Computed values

amorphous gallium zinc oxide with an atomic Ga:Zn ratio of 2:1, Ga atom (with a share of the trapped electrons; neighbours O at 1.90, 1.92 and 1.94 Å; nearest metal Zn at 2.35 Å; 1.39 Å from the defect) at an O vacancy with one H 4.1 Å away (charge -1; as H on metal; the missing O was bonded to 2 Ga and 1 Zn; the metals nearest to the vacant site are Zn at 1.3 Å, Ga at 1.4 Å, Ga at 2.5 Å, Ga at 3.3 Å and Ga at 3.7 Å); LAK ΔSCF on r2SCAN geometries (remark: not checked against measurements; a learned potential made the glass; metals trap two of the electrons; includes a lasting rearrangement of the glass; without the cell's charged background, about 0.2 eV higher per unit of positive charge); Ga 2p BE shift vs. mean Ga BE of the defect-free film: -1.04 eV
amorphous gallium zinc oxide with an atomic Ga:Zn ratio of 1:1, Ga atom (with a share of the trapped electrons; neighbours O at 1.83, 1.91 and 1.97 Å; nearest metal Zn at 2.34 Å; 4.07 Å from the defect) at interstitial H (charge -1; as a hydroxyl; nearest metals Zn at 2.2 Å, Zn at 2.3 Å, Zn at 2.4 Å, Zn at 2.5 Å and Zn at 2.8 Å); LAK ΔSCF on r2SCAN geometries (remark: not checked against measurements; a learned potential made the glass; metals trap two of the electrons; includes a lasting rearrangement of the glass; without the cell's charged background, about 0.2 eV higher per unit of positive charge); Ga 2p BE shift vs. mean Ga BE of the defect-free film: -0.56 eV
amorphous In-Ga-Zn oxide (In:Ga:Zn = 1:3:2), Ga atom (neighbours O at 1.83, 1.89 and 1.93 Å; H at 1.55 Å; nearest metal Ga at 3.11 Å; 1.55 Å from the defect) at an O vacancy with one H 3.8 Å away (charge -1; as H on metal; the missing O was bonded to 3 Ga; the metals nearest to the vacant site are Ga at 1.4 Å, In at 2.1 Å, Zn at 2.4 Å, Ga at 3.3 Å and Ga at 3.4 Å); LAK ΔSCF on r2SCAN geometries (remark: not checked against measurements; a learned potential made the glass; metals trap two of the electrons, and in HSE06 such forms are almost never as stable as charge +1; without the cell's charged background, about 0.2 eV higher per unit of positive charge); Ga 2p BE shift vs. mean Ga BE of the defect-free film: -0.25 eV
wurtzite GaN [P63mc], Re on Ga's site, charge 0, atom: Ga with 4 N at 1.95 to 1.99 Å, 5.0 Å from the defect; r2SCAN ΔSCF (remark: such values missed their lab check, which had only other elements); binding-energy shift of the Ga 2p photoemission peak from its position in the defect-free material: 0.12 eV; initial-state contribution to the Ga 2p core-level shift relative to the perfect crystal: 0.14 eV; final-state term of the Ga 2p CLS (referenced to the defect-free bulk): -0.02 eV